{"formula": "PtNi4", "sg": "Imma", "xc": "r²SCAN", "ω_p [eV]": 4.93, "root-mean-square Fermi velocity [×10⁵ m/s]": 3.09, "ρ_0λ product [×10⁻¹⁶ Ω m²]": 9.04, "lowest plasma frequency ω_p [eV]": 4.54, "largest principal plasma frequency [eV]": 5.57, "resistivity scaling figure of merit ρλ for the best axis [×10⁻¹⁶ Ω m²]": 7.13}
{"formula": "InYSr", "sg": "I4/mmm", "xc": "r²SCAN", "abs. cross section per particle volume (small sphere in water, 400–700 nm) [μm²/μm³]": 25, "abs. cross section per particle volume (small sphere in water, 700–1350 nm) [μm²/μm³]": 4.7}